- hydroxylated monoclinic HfO2(001), with 7.6 bridging OH per nm², O atom (bonded to Ru; one of 3 alike) of intact adsorbed RuO4, coverage 0.95 per nm²: r2SCAN on r2SCAN+rVV10 geometries peak-to-peak variation of the initial-state oxygen 1s shift among like atoms 0.20 eV